| compound | case | method | Wiberg index of the bond between cadmium and the ligand's endocyclic nitrogen | minimum cadmium–water Wiberg bond index | largest Wiberg index between cadmium and any aqua ligand |
|---|---|---|---|---|---|
| [Cd(C₃H₄N₂)₂(H₂O)₄]²⁺ complex in water | octahedral, singlet, ligand bound by 2 ring N, protonated at ring N ×2; ligand, in any protonation state: imidazole | ωB97M-V/SMD//B3LYP-D4 with no outer waters | 0.17 | 0.08 | 0.09 |